{"formula": "RhCu2Zn6", "sg": "C2/m, No. 12", "xc": "r²SCAN", "Im ε_inter at ħω = 3 eV": 12, "Im ε_inter at ħω = 5 eV": 6.3}
{"formula": "Ba5SnGe2", "sg": "I4/mcm, No. 140", "xc": "r²SCAN", "Im ε_inter at ħω = 0.5 eV": 5.3, "Im ε_inter at ħω = 0.75 eV": 9.1, "Im ε_inter at ħω = 1 eV": 11, "Im ε_inter at ħω = 1.25 eV": 12, "Im ε_inter at ħω = 1.5 eV": 14, "Im ε_inter at ħω = 2 eV": 14}
{"formula": "Ba2Pd5Sn4", "sg": "Fmmm", "xc": "r²SCAN", "Im ε_inter at ħω = 0.5 eV": 52, "Im ε_inter at ħω = 0.75 eV": 36, "Im ε_inter at ħω = 1 eV": 33, "Im ε_inter at ħω = 1.25 eV": 19, "Im ε_inter at ħω = 1.5 eV": 12, "Im ε_inter at ħω = 2 eV": 11}
{"formula": "Ti6ZnIn", "sg": "P4/mmm", "xc": "r²SCAN", "Im ε_inter at ħω = 3 eV": 14, "Im ε_inter at ħω = 5 eV": 7.0}
{"formula": "ZrIrCu4", "sg": "F-43m, No. 216", "xc": "r²SCAN", "Im ε_inter at ħω = 3 eV": 17, "Im ε_inter at ħω = 5 eV": 7.9}
{"formula": "TaRhGa2", "sg": "P4/mmm, No. 123", "xc": "r²SCAN", "Im ε_inter at ħω = 3 eV": 14, "Im ε_inter at ħω = 5 eV": 8.6}
{"formula": "HfPd2Pt", "sg": "I4/mmm", "xc": "r²SCAN", "Im ε_inter at ħω = 3 eV": 18, "Im ε_inter at ħω = 5 eV": 12}
{"formula": "W3B", "sg": "Cmcm, No. 63", "xc": "r²SCAN", "Im ε_inter at ħω = 0.5 eV": 74, "Im ε_inter at ħω = 0.75 eV": 59, "Im ε_inter at ħω = 1 eV": 44, "Im ε_inter at ħω = 1.25 eV": 35, "Im ε_inter at ħω = 1.5 eV": 29, "Im ε_inter at ħω = 2 eV": 27}
{"formula": "MnBe2", "sg": "P63/mmc, No. 194", "xc": "r²SCAN", "Im ε_inter at ħω = 3 eV": 14, "Im ε_inter at ħω = 5 eV": 7.4}
{"formula": "MgZrCu2", "sg": "P63/mmc", "xc": "r²SCAN", "Im ε_inter at ħω = 0.5 eV": 48, "Im ε_inter at ħω = 0.75 eV": 36, "Im ε_inter at ħω = 1 eV": 33, "Im ε_inter at ħω = 1.25 eV": 25, "Im ε_inter at ħω = 1.5 eV": 16, "Im ε_inter at ħω = 2 eV": 15}
{"formula": "IrZn3", "sg": "I4/mmm, No. 139", "xc": "r²SCAN", "Im ε_inter at ħω = 0.5 eV": 12, "Im ε_inter at ħω = 0.75 eV": 18, "Im ε_inter at ħω = 1 eV": 29, "Im ε_inter at ħω = 1.25 eV": 22, "Im ε_inter at ħω = 1.5 eV": 18, "Im ε_inter at ħω = 2 eV": 12}
{"formula": "YRh2Zn3", "sg": "Cmcm, No. 63", "xc": "r²SCAN", "Im ε_inter at ħω = 0.5 eV": 58, "Im ε_inter at ħω = 0.75 eV": 52, "Im ε_inter at ħω = 1 eV": 30, "Im ε_inter at ħω = 1.25 eV": 24, "Im ε_inter at ħω = 1.5 eV": 19, "Im ε_inter at ħω = 2 eV": 18}
{"formula": "Ta2MoMn", "sg": "Fm-3m, No. 225", "xc": "r²SCAN", "Im ε_inter at ħω = 0.5 eV": 65, "Im ε_inter at ħω = 0.75 eV": 37, "Im ε_inter at ħω = 1 eV": 32, "Im ε_inter at ħω = 1.25 eV": 21, "Im ε_inter at ħω = 1.5 eV": 21, "Im ε_inter at ħω = 2 eV": 23}
{"formula": "Ba2Ir2Sn", "sg": "C2/c, No. 15", "xc": "r²SCAN", "Im ε_inter at ħω = 3 eV": 13, "Im ε_inter at ħω = 5 eV": 6.2}
{"formula": "Ta2VB6", "sg": "P6/mmm, No. 191", "xc": "r²SCAN", "Im ε_inter at ħω = 0.5 eV": 101, "Im ε_inter at ħω = 0.75 eV": 70, "Im ε_inter at ħω = 1 eV": 37, "Im ε_inter at ħω = 1.25 eV": 28, "Im ε_inter at ħω = 1.5 eV": 22, "Im ε_inter at ħω = 2 eV": 17}
{"formula": "AcS", "sg": "Fm-3m, No. 225", "xc": "r2SCAN+rVV10", "Im ε_inter at ħω = 3 eV": 0.54, "Im ε_inter at ħω = 5 eV": 2.6}